[DFT (LDA)] Zr2ZnIn in Pmmm: electronic DOS in a window of about ±0.2 eV centered on the Fermi energy = 0.690 states/eV per atom, average vF = 3.859 10⁵ m/s
[DFT-PBEsol] Mo5Ta in Cmmm, no. 65, +2% isotropic strain within the (001) plane: electronic DOS in a window of about ±0.2 eV centered on the Fermi energy = 0.516 states/eV per atom, ⟨σ∥⟩ (tension positive) = 7.812 GPa
[DFT-r2SCAN] Nb2ZrYGe2 in P4mm, no. 99: electronic DOS in a window of about ±0.2 eV centered on the Fermi energy = 0.675 states/eV per atom, free-carrier plasma energy averaged over all directions = 3.486 eV, bare in-plane plasma frequency ωp,ab = 3.662 eV, c-axis unscreened plasma energy = 3.107 eV, direction-averaged resistivity scaling figure of merit (ρ0λ) = 16.12 10⁻¹⁶ Ω m², in-plane ρ0 × λ (⊥ c) = 14.72 10⁻¹⁶ Ω m²
[DFT-HSE06] AgCuIn2 in Amm2 (remark: doubtful: the k-mesh, or the interpolation on it, may be too coarse): electronic DOS in a window of about ±0.2 eV centered on the Fermi energy = 0.293 states/eV per atom, average vF = 11.62 10⁵ m/s
[DFT (LDA)] ScAgCuIn in F-43m, +1% biaxial strain in the (001) plane: electronic DOS in a window of about ±0.2 eV centered on the Fermi energy = 0.396 states/eV per atom, average vF = 5.902 10⁵ m/s
[DFT-PBEsol] ZrSi2CGe2 in Imm2, no. 44: electronic DOS in a window of about ±0.2 eV centered on the Fermi energy = 0.329 states/eV per atom
[HISS+SOC] Al5Ni4Ta in P4/mmm, no. 123: electronic DOS in a window of about ±0.2 eV centered on the Fermi energy = 0.254 states/eV per atom
[HSE03] Al2Cu in P2/m, no. 10: electronic DOS in a window of about ±0.2 eV centered on the Fermi energy = 0.271 states/eV per atom
[WC] Co4NiNb in F-43m, no. 216: electronic DOS in a window of about ±0.2 eV centered on the Fermi energy = 1.736 states/eV per atom, spin polarization around the Fermi energy = -66.42 %, maximum spin magnetic moment on a single atom = 0.944 μB
[DFT-r2SCAN] AlRuY in P-6m2, no. 187: electronic DOS in a window of about ±0.2 eV centered on the Fermi energy = 0.593 states/eV per atom, average vF = 5.059 10⁵ m/s, free-carrier plasma energy averaged over all directions = 4.946 eV, bare in-plane plasma frequency ωp,ab = 5.663 eV, c-axis unscreened plasma energy = 3.042 eV, direction-averaged resistivity scaling figure of merit (ρ0λ) = 11.49 10⁻¹⁶ Ω m²
[BLYP] VHf2CN2 in Cm, no. 8, constrained to the Nb2VCN2 lattice: electronic DOS in a window of about ±0.2 eV centered on the Fermi energy = 0.664 states/eV per atom
[AM05+SOC] Al2ZnHf in I4/mmm, no. 139, constrained to the TaZnAl2 lattice: electronic DOS in a window of about ±0.2 eV centered on the Fermi energy = 0.650 states/eV per atom, average vF = 4.615 10⁵ m/s
[MS-B86bl] FeB2 in Pmmn, no. 59, constrained to the RuB2 lattice: electronic DOS in a window of about ±0.2 eV centered on the Fermi energy = 0.297 states/eV per atom
[WC] GaCuNi2 in P4/mmm, no. 123, applied [110]–[001] shear of +4.5%: electronic DOS in a window of about ±0.2 eV centered on the Fermi energy = 0.318 states/eV per atom
[DFT (LDA)] HfSn2Te6 in P-3m1, +1% biaxial strain in the (0001) plane: electronic DOS in a window of about ±0.2 eV centered on the Fermi energy = 0.381 states/eV per atom
[optB86b-vdW] ordered Cd0.8Mg0.2Se in R-3m, no. 166: electronic DOS in a window of about ±0.2 eV centered on the Fermi energy = 0.225 states/eV per atom